{"formula": "body-centered cubic V", "case": "(001) face, slab thickness = 5.9 Å", "xc": "r²SCAN+rVV10", "remark": "doubtful: it includes the strain energy of another functional's geometry", "specific surface energy [J/m2]": 2.88, "lab value": "V (bcc, Im-3m): mean surface energy 2.5 J/m²"}
{"formula": "La3Ag2NiGaSn2", "sg": "Amm2", "xc": "BEEF-vdW", "density of states N(E) averaged over approximately EF ± 0.4 eV [states/eV per atom]": 0.703, "formation energy referenced to the P-62m phases of La3Ag2NiSn3 and La3Ag2NiGa3 [meV per atom]": 0.081}
{"formula": "Sc4InSnC2", "sg": "P-6m2", "xc": "HSE06", "calculated Eg [eV]": 0.00}
{"formula": "Pd2CuIn4", "sg": "R-3m", "case": "(10-11) face, slab thickness = 10.9 Å", "xc": "HSEsol", "calculated Eg [eV]": 0.00}